DFT results

* RuCl2(CO)3 on Al-terminated RuAl(100) with 14.9 preadsorbed Al atoms per nm², slab cell with a surface area of 1.61 nm²: rev-vdW-DF2 (remark: the surface itself rearranges; it may split as it lands; the layer is metastable) shortest Ru–Al bond length between adsorbate and surface 2.41 Å, shortest C–Al bond length between adsorbate and surface 2.02 Å, shortest O–Al bond length between adsorbate and surface 1.82 Å, shortest Cl–Al bond length between adsorbate and surface 2.21 Å, longest intra-adsorbate Ru-C bond length 2.35 Å, longest intra-adsorbate C-O bond length 1.51 Å
* Ru(acetylacetonato)3 on (0001)-oriented Ru with predeposited Al at an areal density of 13.2 atoms/nm², 1.59 nm² cell, acac: acetylacetonate: rev-vdW-DF2 (remark: the surface itself rearranges; the search may have missed a lower arrangement of the layer) shortest Ru–Al bond length between adsorbate and surface 3.10 Å, shortest C–Al bond length between adsorbate and surface 2.10 Å, shortest O–Al bond length between adsorbate and surface 1.76 Å, longest intra-adsorbate C-O bond length 1.48 Å